DFT results

Q: What does DFT (LDA) give for a sulfur atom occupying a nitrogen lattice site (SN) (5-fold site) in BaCaCoN₂ (C2/m) (25% S)?
A: The DOS within ~0.4 eV of EF is 0.581 states/eV per atom, the spin polarization P close to the Fermi level is -19.39 %, the total spin moment per cell is 1.403 μB and the maximum local spin moment is 0.564 μB.

Q: What does optB88-vdW give for a (101) slab of Fe₅Ir (P4/mmm) (8.0 Å film)?
A: The DOS within ~0.2 eV of EF is 1.061 states/eV per atom, the spin polarization P close to the Fermi level is -16.42 % and the maximum local spin moment is 3.117 μB.

Q: What does DFT-PBEsol give for a carbon atom occupying an oxygen lattice site (CO) (site 8 of 8) in silica (C2/m) (1 in 24)?
A: The calculated energy gap between occupied and unoccupied states is 2.143 eV.

Q: What does DFT-PBEsol give for MnAl₁₀Au₂ (P1) (close pair)?
A: The DOS within ~0.4 eV of EF is 0.466 states/eV per atom, the spin polarization P close to the Fermi level is -7.12 %, the total spin moment per cell is 0.710 μB, the maximum local spin moment is 0.699 μB and the E(pair) − E(isolated defects) is 0.153 eV.